{"formula": "OH-terminated amorphous HfO2 (6.7 OH nm⁻²)", "case": "tetrakis(dimethylamido)hafnium adsorbed on a full inhibitor layer of CF3C2H4SH (bound by CF3C2H4SH + OH* → C3H4SF3* + H2O; 3.3 per nm²), less one molecule per cell,, lateral cell area: 1.19 nm²", "xc": "r²SCAN+rVV10", "remark": "one patch of a glass that a learned potential made", "shortest N–H distance between the molecule and the surface (N in the molecule, H in the surface) [Å]": 1.85, "shortest Hf–O distance between the molecule and the surface (Hf in the molecule, O in the surface) [Å]": 2.39, "vertical position of the precursor's Hf atom relative to the topmost non-hydrogen atom of the unperturbed layer, positive above [Å]": -0.4, "sum of the Bader net atomic charges over the adsorbed molecule [e]": 0.07}